DFT results

BiCuTeO6 [P2/c, #13] | DFT-HSE06 | largest absolute integrated magnetization in any Cu atomic sphere 0.73 μB
La2ZnRhO6 [R-3] | DFT-HSE06 | largest absolute integrated magnetization in any Rh atomic sphere 0.59 μB